[ωB97M-V//ωB97X-D3(BJ)] gas-phase oxygen transfer Rh(acac)(CO) + N2O → RhO(acac)(CO) + N2, acac: acetylacetonate (remark: this method missed its lab check on transition metals' reaction enthalpies): H(products) − H(reactants) at 298 K = -149.2 kJ/mol, reaction free energy ΔG at 100 °C and 1 bar = -152.3 kJ/mol, reaction free energy ΔG at 200 °C and 1 bar = -153.2 kJ/mol, reaction free energy ΔG at 300 °C and 1 bar = -154.2 kJ/mol, reaction free energy ΔG at 400 °C and 1 bar = -155.3 kJ/mol
[ωB97M-V//PBE0-D3(BJ)] gas-phase reaction Zn(NiPr2)2 → Zn(NHiPr)(NiPr2) + propene (remark: not checked against measurements): molar enthalpy of reaction, Δ_rH_m, at 298 K = 77.0 kJ/mol, ΔGr at 298 K and 1 bar = 18 kJ/mol, ΔGr at 500 K and 1 bar = -24 kJ/mol, ΔGr at 700 K and 1 bar = -66 kJ/mol
[ωB97M(2)//PBE0-D3(BJ)] gas-phase reaction Hf(iPr)Cl3 → HfHCl3 + propene (remark: not checked against measurements): molar enthalpy of reaction, Δ_rH_m, at 298 K = 126.8 kJ/mol
[r²SCAN-D4//PBE0-D3(BJ)] gas-phase reaction Zr(NiPr2)4 → ZrH(NiPr2)3 + iPrN=CMe2 (remark: not checked against measurements): molar enthalpy of reaction, Δ_rH_m, at 298 K = 122.1 kJ/mol
[ωB97M-V//ωB97X-D3(BJ)] Rh(CH2CHCH2)(CO)2 + BH3 → RhH(CO)2 + BH2CH2CHCH2 (gas-phase ligand exchange) (remark: not checked against measurements): H(products) − H(reactants) at 298 K = 90.9 kJ/mol, reaction free energy ΔG at 100 °C and 1 bar = 71.9 kJ/mol, reaction free energy ΔG at 200 °C and 1 bar = 66.6 kJ/mol, reaction free energy ΔG at 300 °C and 1 bar = 61.3 kJ/mol, reaction free energy ΔG at 400 °C and 1 bar = 55.9 kJ/mol
[r²SCAN+rVV10//PBE0-D3(BJ)] the gas-phase reaction Zr(N(CH3)2)3Cp → Zr(N(CH3)2)2Cp + N(CH3)2 (remark: not checked against measurements): 298 K enthalpy of reaction = 325.6 kJ/mol
[rev-vdW-DF2//PBE0-D3(BJ)] gas-phase reaction NbH3Cp2 → NbH2(cyclo[CCHCHCHCH])Cp + H2 (remark: not checked against measurements): 298 K enthalpy of reaction = 235.2 kJ/mol
[ωB97M-V//PBE0-D3(BJ)] gas-phase reaction HfBr4 + HF → HfFBr3 + HBr: molar enthalpy of reaction, Δ_rH_m, at 298 K = -26.4 kJ/mol, ΔGr at 298 K and 1 bar = -32 kJ/mol, ΔGr at 500 K and 1 bar = -38 kJ/mol, ΔGr at 700 K and 1 bar = -43 kJ/mol